{"formula": "ordered AcAs0.25P0.75", "sg": "Pm-3m, #221", "xc": "r2SCAN+rVV10", "calculated density [g/cm³]": 7.07, "ΔE vs. competing phases [meV/atom]": 4, "atomization energy per atom [eV atom⁻¹]": 5.38}
{"formula": "Mg1 N2 W1", "sg": "P-6m2, #187", "xc": "r²SCAN", "calculated density [g/cm³]": 9.95, "ΔE vs. competing phases [meV/atom]": 121, "atomization energy per atom [eV atom⁻¹]": 5.77}
{"formula": "Ru3Zn", "sg": "P21/m", "xc": "r²SCAN", "calculated density [g/cm³]": 11.28, "ΔE vs. competing phases [meV/atom]": 128, "atomization energy per atom [eV atom⁻¹]": 5.01, "total density of states (TDOS) at E_F [per eV per atom]": 0.93}
{"formula": "Al4 Cu4 S7 Te1", "sg": "P1, #1", "xc": "SCAN", "calculated density [g/cm³]": 3.85}
{"formula": "Fe4 La1 Sb12", "sg": "Im-3, #204", "xc": "r²SCAN", "calculated density [g/cm³]": 7.85, "ΔE vs. competing phases [meV/atom]": 46, "atomization energy per atom [eV atom⁻¹]": 3.26, "total density of states (TDOS) at E_F [per eV per atom]": 0.23}
{"formula": "NaAlCr4Te8", "sg": "F-43m", "xc": "r²SCAN", "calculated density [g/cm³]": 5.37, "ΔE vs. competing phases [meV/atom]": 47, "atomization energy per atom [eV atom⁻¹]": 3.15}
{"formula": "Ge1 Si1 Zr1", "sg": "Cmcm, #63", "xc": "r²SCAN", "calculated density [g/cm³]": 6.07, "ΔE vs. competing phases [meV/atom]": 8, "atomization energy per atom [eV atom⁻¹]": 5.39, "total density of states (TDOS) at E_F [per eV per atom]": 0.20}
{"formula": "IrPt6Ge", "sg": "Fm-3m", "xc": "r²SCAN", "calculated density [g/cm³]": 19.73, "ΔE vs. competing phases [meV/atom]": 85, "atomization energy per atom [eV atom⁻¹]": 5.71, "total density of states (TDOS) at E_F [per eV per atom]": 0.88}
{"formula": "As9 Mn1 Sb3 Si1 Sn5 Zn5", "sg": "P1, #1", "xc": "r2SCANh", "calculated density [g/cm³]": 5.40, "ΔE vs. competing phases [meV/atom]": 32}
{"formula": "Cu12 K3 Rb1 Se8", "sg": "R-3m, #166", "xc": "r²SCAN", "calculated density [g/cm³]": 4.55, "ΔE vs. competing phases [meV/atom]": 81, "atomization energy per atom [eV atom⁻¹]": 3.39}
{"formula": "In1 Ta8 Te1", "sg": "P4/nmm, #129", "xc": "r2SCAN+rVV10", "calculated density [g/cm³]": 14.13, "atomization energy per atom [eV atom⁻¹]": 7.24, "total density of states (TDOS) at E_F [per eV per atom]": 0.936}
{"formula": "Al3 B20 Ti7", "sg": "P6/mmm, #191", "xc": "r²SCAN", "calculated density [g/cm³]": 4.12, "ΔE vs. competing phases [meV/atom]": 17, "atomization energy per atom [eV atom⁻¹]": 6.36, "total density of states (TDOS) at E_F [per eV per atom]": 0.14}
{"formula": "ordered W0.5Mo0.5O3", "sg": "P2_1, #4", "xc": "r²SCAN", "calculated density [g/cm³]": 5.84, "ΔE vs. competing phases [meV/atom]": 1, "atomization energy per atom [eV atom⁻¹]": 6.02}
{"formula": "Ac1 Pd1 Tl1", "sg": "Pnma, #62", "xc": "r²SCAN", "calculated density [g/cm³]": 11.25, "atomization energy per atom [eV atom⁻¹]": 3.93, "total density of states (TDOS) at E_F [per eV per atom]": 0.467}
{"formula": "Fe1 Ni1 P1", "sg": "P-62m, #189", "xc": "r²SCAN", "calculated density [g/cm³]": 7.35, "atomization energy per atom [eV atom⁻¹]": 4.62, "total density of states (TDOS) at E_F [per eV per atom]": 0.492}
{"formula": "RhGaAl", "sg": "F-43m", "xc": "r²SCAN", "calculated density [g/cm³]": 6.69, "atomization energy per atom [eV atom⁻¹]": 4.56, "total density of states (TDOS) at E_F [per eV per atom]": 0.465}
{"formula": "Hf7Au6Al2N5", "sg": "Cm", "xc": "r²SCAN", "calculated density [g/cm³]": 14.04, "ΔE vs. competing phases [meV/atom]": 373, "atomization energy per atom [eV atom⁻¹]": 5.66, "total density of states (TDOS) at E_F [per eV per atom]": 0.34}
{"formula": "Al4 Cd5 S11", "sg": "C2, #5", "xc": "r2SCAN+rVV10", "calculated density [g/cm³]": 3.69, "ΔE vs. competing phases [meV/atom]": 21, "atomization energy per atom [eV atom⁻¹]": 3.80}
{"formula": "Be1 Cd2 I2 Te2", "sg": "C2, #5", "xc": "r2SCAN+rVV10", "calculated density [g/cm³]": 5.37, "ΔE vs. competing phases [meV/atom]": 91, "atomization energy per atom [eV atom⁻¹]": 2.56}
{"formula": "MgAl6SiAs8", "sg": "P-42m", "xc": "r²SCAN", "calculated density [g/cm³]": 3.68, "ΔE vs. competing phases [meV/atom]": 8, "atomization energy per atom [eV atom⁻¹]": 3.74}
{"formula": "Si39C41", "sg": "P-4", "xc": "r²SCAN", "calculated density [g/cm³]": 3.23, "ΔE vs. competing phases [meV/atom]": 40, "atomization energy per atom [eV atom⁻¹]": 6.43}
{"formula": "Li6Sr2PbO6", "sg": "R-3", "xc": "GGA-PBEsol", "calculated density [g/cm³]": 4.84, "ΔE vs. competing phases [meV/atom]": 67}
{"formula": "Ni1 O4 Sr2", "sg": "Pbam, #55", "xc": "r²SCAN", "calculated density [g/cm³]": 5.33, "ΔE vs. competing phases [meV/atom]": 221, "atomization energy per atom [eV atom⁻¹]": 4.82}
{"formula": "Li3Ga3As4O12", "sg": "P21212", "xc": "r²SCAN", "calculated density [g/cm³]": 3.76, "ΔE vs. competing phases [meV/atom]": 43, "atomization energy per atom [eV atom⁻¹]": 4.45}